r2SCAN meta-GGA gives the Zn interstitial in orthorhombic Co3Pt5 (Cmmm) a ΔM_tot of the cell on adding one Zn atom of -0.24 μ_B.
r2SCAN meta-GGA gives the Zn interstitial in monoclinic NiPt3Si4 (P21/m) a ΔM_tot of the cell on adding one Zn atom of 0.00 μ_B.